{"formula": "Ca2Ir2ZnSi", "sg": "P4mm", "xc": "PBEsol", "lowest optical phonon at the zone centre (negative if imaginary) [cm⁻¹]": 115.0}
{"formula": "In2Ga2Al3P7", "sg": "R3m", "xc": "PBE0-1/3+SOC", "calculated smallest direct gap [eV]": 3.104}
{"formula": "VFeP", "sg": "P6_3/mmc", "xc": "r2SCAN", "density of states within about 0.2 eV of the Fermi level [states/eV per atom]": 1.025}
{"formula": "LiAlO2", "sg": "I-42d", "case": "on the lattice of LiGaO2", "xc": "r2SCAN", "mean distance to the nearest neighbour [Å]": 1.852, "mean distance from the Al site to its 4 nearest neighbours [Å]": 1.786}
{"formula": "BiSb3S4Te2", "sg": "Pm", "xc": "rVV10", "density [g/cm³]": 5.529, "mean distance to the nearest neighbour [Å]": 2.740, "lattice constant a [Å]": 7.241, "lattice constant b [Å]": 4.133, "lattice constant c [Å]": 9.894, "β of the conventional cell [°]": 103.8}
{"formula": "YNi2Zn", "sg": "P6_3/mmc", "xc": "WC", "density of states within about 0.2 eV of the Fermi level [states/eV per atom]": 0.556}
{"formula": "hexagonal BN", "case": "+1.2% uniaxial strain along [1-100]", "xc": "LDA", "energy relative to the unstrained cell [meV/atom]": 3.377, "uniaxial stress, positive in tension [GPa]": 10.64}
{"formula": "Pd3Al", "sg": "P63/mmc", "case": "on the lattice of Ag3Al", "xc": "r2SCAN", "mean distance to the nearest neighbour [Å]": 2.834, "mean distance from the Pd site to its 12 nearest neighbours [Å]": 2.869}
{"formula": "L21 TiRu2Sn", "xc": "optPBE-vdW", "volume [Å³/atom]": 15.7}
{"formula": "Ba2Ca2ZnCdS6", "sg": "Amm2", "xc": "PBEsol", "volume [Å³/atom]": 24.3}
{"formula": "Ca2MgTe3", "sg": "Cc", "xc": "r²SCAN-L", "energy of formation [eV/atom]": -1.37}
{"formula": "Ca2CuO2I", "sg": "R-3m", "xc": "PBEsol", "elastic Debye temperature [K]": 301.9}
{"formula": "ZrS", "sg": "P4/nmm", "xc": "GFN1-xTB (tight binding)", "lowest optical phonon at the zone centre (negative if imaginary) [cm⁻¹]": -29.39}
{"formula": "ZnTl2", "sg": "I4/mcm", "xc": "HSE06", "bulk modulus [GPa]": 30}
{"formula": "Mg2NCl", "sg": "R-3m", "xc": "LAK", "remark": "doubtful: it includes the strain energy of another functional's geometry", "energy of formation [eV/atom]": -1.37}
{"formula": "Sc2HgIn", "sg": "Fm-3m", "xc": "HISS", "remark": "without LO-TO splitting", "top optical phonon [cm-1]": 194}